Computed values

| crystal | space group | system | functional | remark | relative energy ΔE (FM start = 0) [meV per Fe atom] |
|---|---|---|---|---|---|
| FeB | Pnma, #62 | spins up-up-down-down | r2SCAN | doubtful | 145.0 |